At the transition-state theory on optB88-vdW//r2SCAN+rVV10 level, the reaction O-H* + MoO2Cl2 → O-MoO2Cl* + HCl at a full inhibitor layer of pinacolborane (bound by HBpin + H* → BC6H12O2* + H2; 2.8 per nm²), less one molecule per cell, on amorphous SiO2 with 4.1 OH per 100 Å² of surface (1.45 nm² surface unit cell, gas-phase pressure of 10 Pa) (remark: not checked against measurements; one patch of a glass that a learned potential made; the slab has a lower form; with estimated vibrations) shows an Arrhenius E_a of the reaction from the adsorbed state at 400 °C of 0.59 eV, a log10 of the forward rate constant from the adsorbed state (s⁻¹) at 400 °C of 7.3, a log10 of the backward rate constant (s⁻¹) at 400 °C of 10.5, a k_B T² d ln k_des/dT for the gaseous product at 400 °C of 0.44 eV, a log10 of the rate coefficient for desorption of the gaseous product in s⁻¹ at 400 °C of 12.4 and a log10 of the reactive sticking coefficient at 400 °C of -4.4.